{"formula": "Ge:Hf0.5Zr0.5O2, monoclinic P21/c, with Ge on 6.25% of cation sites and uncompensated V_O on 3.12% of O sites", "case": "zero external stress, random alloy modelled by one Hf15Zr15Ge2O62 SQS", "xc": "HSE", "remark": "not checked against measurements", "mean static dielectric constant at fixed strain": 18.5, "mean high-frequency relative permittivity": 4.47, "lowest principal static dielectric constant at constant strain": 16.2, "intermediate principal value of the clamped static dielectric tensor": 19.0, "largest eigenvalue of the static dielectric tensor at fixed strain": 20.3}
{"formula": "monoclinic (P21/c) ZrO2 with Gd on 6.25% and Sc on 6.25% of cation sites and compensating vacancies on 3.12% of O sites", "case": "zero external stress, random alloy modelled by one Zr28Gd2Sc2O62 SQS", "xc": "GGA-PBEsol", "mean static dielectric constant at fixed strain": 20.1, "lowest principal static dielectric constant at constant strain": 17.4, "intermediate principal value of the clamped static dielectric tensor": 20.6, "largest eigenvalue of the static dielectric tensor at fixed strain": 22.4}
{"formula": "rutile TiO2 with 1 Al for Ti and 1 interstitial H in 8 formula units", "case": "lowest arrangement found, (110) film at +2% biaxial strain, space group P1, the ideal rutile cell's axes a ≤ b, single domain at 0 K and fixed strain", "xc": "GGA-PBEsol", "remark": "the same calculation in r2SCAN+rVV10 missed its lab check; the cell is polar, so this may be a frozen ferroelectric's response; undoped rutile TiO2 comes out much too soft", "mean static relative permittivity": 136, "through-thickness static relative permittivity": 104, "static κ along the a axis": 95.0, "b-axis static k value": 105, "total (ionic + electronic) dielectric constant in the c direction": 207}
{"formula": "Pca2₁ Hf0.5Zr0.5O2 with La on 12.5% and W on 6.25% of the cation sites", "case": "zero external stress, random alloy modelled by one Hf13Zr13La4W2O64 SQS", "xc": "HSE", "mean static dielectric constant at fixed strain": 29.2, "clamped static relative permittivity along a (long axis)": 21.5, "εb at fixed strain (static)": 34.5, "εcc(0) at fixed strain, c being the polar axis": 31.6}
{"formula": "polar orthorhombic ZrO2 with Ti substituting for 6.25% of the cations", "case": "film orientation (001), +2% biaxial strain, Zr30Ti2O64 simulation cell, one quasi-random structure", "xc": "r2SCAN+rVV10", "remark": "not checked against measurements", "mean static dielectric constant at fixed strain": 29.6, "static relative permittivity εr along the film normal at constant strain": 31.8, "mean high-frequency relative permittivity": 5.12, "clamped static relative permittivity along a (long axis)": 22.7, "εb at fixed strain (static)": 34.2, "εcc(0) at fixed strain, c being the polar axis": 31.8}
{"formula": "Sr2TiO4 in the Ruddlesden-Popper structure with lanthanum on strontium sites and scandium on titanium sites (1 La and 1 Sc in 4 formula units)", "case": "lowest arrangement found, stress-free, space group P1, the ideal Ruddlesden-Popper cell's axes a ≤ b, single domain at 0 K and fixed strain", "xc": "DFT-LDA", "remark": "the same calculation in r2SCAN+rVV10 missed its lab check; the cell is polar, so this may be a frozen ferroelectric's response", "mean static relative permittivity": 47.3, "static κ along the a axis": 58.4, "b-axis static k value": 63.3, "total (ionic + electronic) dielectric constant in the c direction": 20.2}
{"formula": "monoclinic (P21/c) HfO2 with B on 6.25% of the cation sites and compensating vacancies on 1.56% of the O sites", "case": "stress-free, one quasi-random Hf30B2O63 cell", "xc": "GGA-PBEsol", "mean static dielectric constant at fixed strain": 17.1, "lowest principal static dielectric constant at constant strain": 14.9, "intermediate principal value of the clamped static dielectric tensor": 17.5, "largest eigenvalue of the static dielectric tensor at fixed strain": 18.9}
{"formula": "polar orthorhombic Hf0.5Zr0.5O2 whose cation sites are 12.5% La and 6.25% Ge, with 3.12% of the O sites vacant to compensate", "case": "zero external stress, random alloy modelled by one Hf13Zr13La4Ge2O62 SQS", "xc": "r²SCAN", "mean static dielectric constant at fixed strain": 25.5, "clamped static relative permittivity along a (long axis)": 23.1, "εb at fixed strain (static)": 26.8, "εcc(0) at fixed strain, c being the polar axis": 26.6}
{"formula": "rock-salt MgO with 4 Be for Mg in 16 formula units", "case": "one quasi-random cell, (001) film at -2% biaxial strain, space group P1, pseudocubic axes a ≤ b, single domain at 0 K and fixed strain", "xc": "r2SCAN+rVV10 with PBEsol's Born charges and ε∞", "remark": "this method missed its lab check; r2SCAN+rVV10 misses the rise in permittivity seen in real (Be,Mg)O films", "mean static relative permittivity": 9.80, "through-thickness static relative permittivity": 11.8, "static κ along the a axis": 8.45, "b-axis static k value": 9.08, "total (ionic + electronic) dielectric constant in the c direction": 11.9}
{"formula": "polar orthorhombic (Pca21) Hf0.5Zr0.5O2 with Y on 6.25% of the cation sites and compensating vacancies on 1.56% of the O sites", "case": "(001) film at -2% biaxial strain, one quasi-random Hf15Zr15Y2O63 cell", "xc": "r2SCAN+rVV10", "remark": "not checked against measurements", "mean static dielectric constant at fixed strain": 21.6, "static relative permittivity εr along the film normal at constant strain": 24.2, "mean high-frequency relative permittivity": 4.83, "clamped static relative permittivity along a (long axis)": 18.6, "εb at fixed strain (static)": 21.9, "εcc(0) at fixed strain, c being the polar axis": 24.2}
{"formula": "Bi-doped polar orthorhombic ZrO2 (Pca2₁) with Bi on 18.8% of cation sites and charge-compensating vacancies on 4.69% of O sites", "case": "zero external stress, random alloy modelled by one Zr26Bi6O61 SQS", "xc": "GGA-PBEsol", "remark": "a more distorted form of the stress-free polar phase is lower", "mean static dielectric constant at fixed strain": 32.0, "clamped static relative permittivity along a (long axis)": 26.8, "εb at fixed strain (static)": 32.6, "εcc(0) at fixed strain, c being the polar axis": 36.5}
{"formula": "8-formula-unit perovskite SrTiO3 cell containing 1 Zn and 2 Ta in place of Ti atoms", "case": "lowest-energy configuration found, zero stress, space group P1, pseudocubic axes a ≤ b ≤ c, single-domain response at 0 K and constant strain", "xc": "DFT-LDA", "remark": "the same calculation in r2SCAN+rVV10 missed its lab check; a very soft mode makes the permittivity uncertain along one axis; the cell is polar, so this may be a frozen ferroelectric's response; its symmetry isn't settled; omits the quantum motion that keeps real SrTiO3 non-polar", "mean static relative permittivity": 121, "static κ along the a axis": 144, "b-axis static k value": 135, "total (ionic + electronic) dielectric constant in the c direction": 84.1}
{"formula": "Gd-doped tetragonal (P42/nmc) ZrO2 with Gd on 6.25% of cation sites and compensating vacancies on 1.56% of O sites", "case": "εxx = εyy = +2% referred to the polar phase's (111) plane, this phase's own lowest-energy orientation, one SQS realization, Zr30Gd2O63", "xc": "r2SCAN+rVV10", "remark": "this method missed its lab check; the tetragonal cell is distorted, and is tetragonal only on average; functionals disagree widely", "mean static dielectric constant at fixed strain": 50.5, "clamped static out-of-plane κ for a fourfold axis about 55° to the film normal": 28.1, "lowest principal static dielectric constant at constant strain": 20.9, "intermediate principal value of the clamped static dielectric tensor": 34.2, "largest eigenvalue of the static dielectric tensor at fixed strain": 96.4}
{"formula": "monoclinic (P21/c) Hf0.5Zr0.5O2 with Y on 6.25% of the cation sites and Ta on 6.25% of the cation sites", "case": "clamped to the polar phase's (001) plane at 0% biaxial strain, in its own lowest orientation, one quasi-random Hf14Zr14Y2Ta2O64 cell", "xc": "DFT-LDA", "remark": "not checked against measurements", "mean static dielectric constant at fixed strain": 18.8, "static ε^S33 in the film frame, long axis along the normal and twofold axis in the plane": 15.5, "mean high-frequency relative permittivity": 5.18, "lowest principal static dielectric constant at constant strain": 15.3, "intermediate principal value of the clamped static dielectric tensor": 20.0, "largest eigenvalue of the static dielectric tensor at fixed strain": 21.2}
{"formula": "polar orthorhombic Hf0.5Zr0.5O2 with Ce substituting for 6.25% of the cations", "case": "film orientation (111), -3% biaxial strain, Hf15Zr15Ce2O64 simulation cell, one quasi-random structure", "xc": "r2SCAN+rVV10", "remark": "not checked against measurements", "mean static dielectric constant at fixed strain": 23.2, "static relative permittivity εr along the film normal at constant strain": 25.0, "mean high-frequency relative permittivity": 5.05, "clamped static relative permittivity along a (long axis)": 19.7, "εb at fixed strain (static)": 23.9, "εcc(0) at fixed strain, c being the polar axis": 25.9}
{"formula": "SrTiO3-based perovskite alloy with 1 La on the Sr sublattice and 1 Sc on the Ti sublattice per 8 formula units", "case": "one quasi-random cell, stress-free, space group R3, pseudocubic axes a ≤ b ≤ c, single domain at 0 K and fixed strain", "xc": "GGA-PBEsol", "remark": "the same calculation in r2SCAN+rVV10 missed its lab check; a very soft mode makes the permittivity uncertain along one axis; the cell is polar, so this may be a frozen ferroelectric's response; omits the quantum motion that keeps real SrTiO3 non-polar", "mean static relative permittivity": 106, "static κ along the a axis": 106, "b-axis static k value": 106, "total (ionic + electronic) dielectric constant in the c direction": 106}
{"formula": "anatase TiO2:Nd (2 Nd replacing Ti, 1 O vacancy, 8-formula-unit cell)", "case": "stress-free P1 cell, most stable atomic arrangement found, axes from the ideal anatase lattice (a ≤ b), evaluated for a single domain at 0 K with strain clamped", "xc": "r2SCAN+rVV10 with PBEsol's Born charges and ε∞", "remark": "this method missed its lab check; the anatase cell is probably only metastable; the anatase cell is partly reconstructed", "mean static relative permittivity": 18.5, "static κ along the a axis": 23.7, "b-axis static k value": 16.9, "total (ionic + electronic) dielectric constant in the c direction": 14.8}
{"formula": "perovskite SrTiO3 with 2 Y substituting for Sr and 1 Sr vacancy per 4 formula units", "case": "minimum-energy configuration among those sampled, fully optimized, Pm symmetry, a ≤ b ≤ c in pseudocubic notation, monodomain, clamped-cell response at 0 K", "xc": "r2SCAN+rVV10 with PBEsol's Born charges and ε∞", "remark": "this method missed its lab check; the cell is polar, so this may be a frozen ferroelectric's response; omits the quantum motion that keeps real SrTiO3 non-polar", "mean static relative permittivity": 55.9, "static κ along the a axis": 51.8, "b-axis static k value": 32.7, "total (ionic + electronic) dielectric constant in the c direction": 83.1}
{"formula": "monoclinic (P21/c) ZrO2 with Al on 12.5% of the cation sites, Ti on 6.25% of the cation sites and compensating vacancies on 3.12% of the O sites", "case": "stress-free, one quasi-random Zr26Al4Ti2O62 cell", "xc": "r²SCAN", "mean static dielectric constant at fixed strain": 20.5, "lowest principal static dielectric constant at constant strain": 16.9, "intermediate principal value of the clamped static dielectric tensor": 20.2, "largest eigenvalue of the static dielectric tensor at fixed strain": 24.5}
{"formula": "Al-doped polar orthorhombic ZrO2 (Pca2₁) with Al on 6.25% of cation sites and charge-compensating vacancies on 1.56% of O sites", "case": "film orientation (001), -3% biaxial strain, Zr30Al2O63 simulation cell, one quasi-random structure", "xc": "r²SCAN", "remark": "not checked against measurements", "mean static dielectric constant at fixed strain": 26.4, "static relative permittivity εr along the film normal at constant strain": 34.3, "mean high-frequency relative permittivity": 4.95, "clamped static relative permittivity along a (long axis)": 20.5, "εb at fixed strain (static)": 24.5, "εcc(0) at fixed strain, c being the polar axis": 34.3}
{"formula": "Al-doped monoclinic ZrO2 (P21/c) with Al on 12.5% of cation sites and charge-compensating vacancies on 3.12% of O sites", "case": "zero external stress, random alloy modelled by one Zr28Al4O62 SQS", "xc": "GGA-PBEsol", "mean static dielectric constant at fixed strain": 20.1, "lowest principal static dielectric constant at constant strain": 17.2, "intermediate principal value of the clamped static dielectric tensor": 21.2, "largest eigenvalue of the static dielectric tensor at fixed strain": 21.9}
{"formula": "Ge-doped m-Hf0.5Zr0.5O2 (P21/c), 6.25 cat% Ge", "case": "εxx = εyy = +3% referred to the polar phase's (111) plane, this phase's own lowest-energy orientation, one SQS realization, Hf15Zr15Ge2O64", "xc": "r2SCAN+rVV10", "remark": "not checked against measurements", "mean static dielectric constant at fixed strain": 20.0, "clamped static out-of-plane κ for a long axis about 55° and a 2-fold axis about 55° to the film normal, the normal lying in the obtuse angle": 19.8, "mean high-frequency relative permittivity": 4.82, "lowest principal static dielectric constant at constant strain": 16.5, "intermediate principal value of the clamped static dielectric tensor": 20.6, "largest eigenvalue of the static dielectric tensor at fixed strain": 23.0}
{"formula": "Y/V co-substituted ZrO2 (monoclinic, P21/c) with cation fractions of 3.12% and 3.12%, respectively", "case": "zero external stress, random alloy modelled by one Zr30YVO64 SQS", "xc": "HSE", "mean static dielectric constant at fixed strain": 20.5, "lowest principal static dielectric constant at constant strain": 16.6, "intermediate principal value of the clamped static dielectric tensor": 21.2, "largest eigenvalue of the static dielectric tensor at fixed strain": 23.9}
{"formula": "polar orthorhombic (Pca21) Hf0.5Zr0.5O2 with Er on 6.25% of the cation sites and compensating vacancies on 1.56% of the O sites", "case": "stress-free, one quasi-random Hf15Zr15Er2O63 cell", "xc": "HSE", "mean static dielectric constant at fixed strain": 22.6, "clamped static relative permittivity along a (long axis)": 19.6, "εb at fixed strain (static)": 23.9, "εcc(0) at fixed strain, c being the polar axis": 24.5}
{"formula": "Hf0.5Zr0.5O2 (polar orthorhombic, No. 29) doped with Nb on 6.25% of cation sites and N on 3.12% of anion sites", "case": "zero external stress, random alloy modelled by one Hf15Zr15Nb2O62N2 SQS", "xc": "GGA-PBEsol", "mean static dielectric constant at fixed strain": 25.6, "clamped static relative permittivity along a (long axis)": 21.8, "εb at fixed strain (static)": 28.1, "εcc(0) at fixed strain, c being the polar axis": 26.8}
{"formula": "perovskite (SrTiO3)_8 cell with 1 O missing and Zn occupying 1 of the Ti positions", "case": "lowest-energy configuration found, zero stress, space group P1, pseudocubic axes a ≤ b ≤ c, single-domain response at 0 K and constant strain", "xc": "GGA-PBEsol", "remark": "the same calculation in r2SCAN+rVV10 missed its lab check; a very soft mode makes the permittivity uncertain along one axis; functionals disagree over twofold along one direction; the cell is polar, so this may be a frozen ferroelectric's response; omits the quantum motion that keeps real SrTiO3 non-polar", "mean static relative permittivity": 560, "static κ along the a axis": 254, "b-axis static k value": 200, "total (ionic + electronic) dielectric constant in the c direction": 1230}
{"formula": "In/Nb co-substituted Hf0.5Zr0.5O2 (monoclinic, P21/c) with cation fractions of 12.5% and 12.5%, respectively", "case": "zero external stress, random alloy modelled by one Hf12Zr12In4Nb4O64 SQS", "xc": "HSE", "mean static dielectric constant at fixed strain": 19.8, "lowest principal static dielectric constant at constant strain": 16.0, "intermediate principal value of the clamped static dielectric tensor": 20.8, "largest eigenvalue of the static dielectric tensor at fixed strain": 22.5}
{"formula": "monoclinic (P21/c) ZrO2 with Y on 6.25% and Ce on 3.12% of cation sites and compensating vacancies on 1.56% of O sites", "case": "zero external stress, random alloy modelled by one Zr29Y2CeO63 SQS", "xc": "r²SCAN", "mean static dielectric constant at fixed strain": 20.6, "lowest principal static dielectric constant at constant strain": 17.5, "intermediate principal value of the clamped static dielectric tensor": 21.5, "largest eigenvalue of the static dielectric tensor at fixed strain": 22.9}
{"formula": "monoclinic (P21/c) HfO2 with Y on 3.12% and Sc on 3.12% of cation sites and compensating vacancies on 1.56% of O sites", "case": "zero external stress, random alloy modelled by one Hf30YScO63 SQS", "xc": "GGA-PBEsol", "mean static dielectric constant at fixed strain": 18.0, "lowest principal static dielectric constant at constant strain": 15.1, "intermediate principal value of the clamped static dielectric tensor": 18.7, "largest eigenvalue of the static dielectric tensor at fixed strain": 20.3}
{"formula": "Er-doped polar orthorhombic Hf0.5Zr0.5O2 (Pca2₁) with Er on 18.8% of cation sites and charge-compensating vacancies on 4.69% of O sites", "case": "zero external stress, random alloy modelled by one Hf13Zr13Er6O61 SQS", "xc": "HSE", "remark": "the polar phase is strongly distorted; a more distorted form of the stress-free polar phase is lower", "mean static dielectric constant at fixed strain": 24.9, "clamped static relative permittivity along a (long axis)": 20.8, "εb at fixed strain (static)": 23.8, "εcc(0) at fixed strain, c being the polar axis": 30.0}
{"formula": "tetragonal (P42/nmc) Hf0.5Zr0.5O2 with N on 1.56% of the anion sites and F on 1.56% of the anion sites", "case": "zero external stress, random alloy modelled by one Hf16Zr16O62NF SQS", "xc": "HSE", "remark": "the same calculation in r2SCAN+rVV10 missed its lab check; the tetragonal cell is distorted, and is tetragonal only on average; functionals disagree widely", "mean static dielectric constant at fixed strain": 26.6, "lowest principal static dielectric constant at constant strain": 18.8, "intermediate principal value of the clamped static dielectric tensor": 26.2, "largest eigenvalue of the static dielectric tensor at fixed strain": 34.9}
{"formula": "monoclinic (P21/c) ZrO2 with N on 3.12% of the anion sites and F on 3.12% of the anion sites", "case": "fully relaxed Zr32O60N2F2 supercell", "xc": "GGA-PBEsol", "mean static dielectric constant at fixed strain": 20.4, "lowest principal static dielectric constant at constant strain": 17.1, "intermediate principal value of the clamped static dielectric tensor": 21.5, "largest eigenvalue of the static dielectric tensor at fixed strain": 22.6}